First-principles data

| Crystal | Symmetry | Case | Theory | Result |
|---|---|---|---|---|
| Mo | Im-3m | B atoms randomly occupying interstitial sites, 3.0 defects per 100 lattice sites | DFT-PBEsol | typical nearest-neighbor distance d(B–B) 4.95 angstrom; typical interatomic distance from boron to the closest molybdenum atom 2.00 angstrom; typical nearest-neighbor distance d(Mo–Mo) 2.67 angstrom |
| Al | Fm-3m | B atoms randomly occupying interstitial sites, 5.8 defects per 100 lattice sites | DFT-PBEsol | typical nearest-neighbor distance d(B–B) 4.00 angstrom; typical interatomic distance from boron to the closest aluminum atom 2.11 angstrom; typical nearest-neighbor distance d(Al–Al) 2.78 angstrom |
| NiSi (nickel silicide) | Pnma | B randomly substituted for Si, Si-site fraction 6%, overall site fraction 3.1/100 | DFT-PBEsol | typical nearest-neighbor distance d(B–B) 4.54 angstrom; typical interatomic distance from boron to the closest silicon atom 2.49 angstrom; typical interatomic distance from boron to the closest nickel atom 2.08 angstrom; typical nearest-neighbor distance d(Si–Si) 2.61 angstrom; typical interatomic distance from silicon to the closest nickel atom 2.26 angstrom; typical nearest-neighbor distance d(Ni–Ni) 2.62 angstrom |
| W | Im-3m | randomly placed interstitial B atoms, 3.0 per 100 lattice sites | DFT-PBEsol | typical nearest-neighbor distance d(B–B) 5.16 angstrom; typical interatomic distance from boron to the closest tungsten atom 1.98 angstrom; typical nearest-neighbor distance d(W–W) 2.70 angstrom |
| Ta2N (tantalum nitride) | P-3m1 | B randomly substituted for N, N-site fraction 9%, overall site fraction 3.0/100 | DFT-PBEsol | typical nearest-neighbor distance d(B–B) 4.73 angstrom; typical interatomic distance from boron to the closest nitrogen atom 3.07 angstrom; typical interatomic distance from boron to the closest tantalum atom 2.19 angstrom; typical nearest-neighbor distance d(N–N) 3.08 angstrom; typical interatomic distance from nitrogen to the closest tantalum atom 2.15 angstrom; typical nearest-neighbor distance d(Ta–Ta) 2.95 angstrom |
| HfN (hafnium nitride) | Fm-3m | B randomly substituted for N, N-site fraction 24%, overall site fraction 12.0/100 | DFT-PBEsol | typical nearest-neighbor distance d(B–B) 3.24 angstrom; typical interatomic distance from boron to the closest nitrogen atom 3.20 angstrom; typical interatomic distance from boron to the closest hafnium atom 2.26 angstrom; typical nearest-neighbor distance d(N–N) 3.16 angstrom; typical interatomic distance from nitrogen to the closest hafnium atom 2.25 angstrom; typical nearest-neighbor distance d(Hf–Hf) 3.19 angstrom |